formula, symmetry, system, functional, remark, result
WIrO6, P4/mmm, -, r²SCAN, -, electronic density of states near the Fermi level (within about 0.2 eV) 0.393 states/eV per atom
Rh3NdC, Pm-3m, +1.5% biaxial strain in the (001) plane, revPBE, doubtful, electronic density of states near the Fermi level (within about 0.2 eV) 0.187 states/eV per atom
IrO2, P42/mnm, +1% biaxial strain in the (110) plane, GGA-PBEsol, -, "electronic density of states near the Fermi level (within about 0.2 eV) 0.494 states/eV per atom; E_strained − E_unstrained 4.578 meV per atom; average in-plane normal stress (+ tensile, − compressive) 7.104 GPa"
BaSrNb2O6, Fm-3m, -, GGA-PBE, -, electronic density of states near the Fermi level (within about 0.2 eV) 0.250 states/eV per atom
HgInNaK, P4/nmm, on the lattice of SrNaInHg, r²SCAN, -, electronic density of states near the Fermi level (within about 0.2 eV) 0.604 states/eV per atom
GaSb, P4/mmm, on the lattice of AlSb, LDA, -, electronic density of states near the Fermi level (within about 0.2 eV) 0.518 states/eV per atom; mean carrier speed at the Fermi energy 12.88 10⁵ m/s
Si2CGe, P-4m2, -, PBE+D3, -, electronic density of states near the Fermi level (within about 0.2 eV) 0.200 states/eV per atom
PtMo, P4/mmm, -, LDA, -, electronic density of states near the Fermi level (within about 0.2 eV) 0.867 states/eV per atom; mean carrier speed at the Fermi energy 4.609 10⁵ m/s
Si3C2Ge, P3m1, -, WC, -, electronic density of states near the Fermi level (within about 0.2 eV) 0.197 states/eV per atom
W6CoCu, Pm-3, -, GGA-PBEsol, "doubtful: the average over energy may be far from the value at the Fermi level itself, and can even change the other way", electronic density of states near the Fermi level (within about 0.2 eV) 1.068 states/eV per atom
WZrHf2Si4, Pmmm, at 12 GPa, GGA-PBEsol, -, electronic density of states near the Fermi level (within about 0.2 eV) 0.528 states/eV per atom
In2PSb, R3m, at 6 GPa, GGA-PBE, doubtful, electronic density of states near the Fermi level (within about 0.2 eV) 0.041 states/eV per atom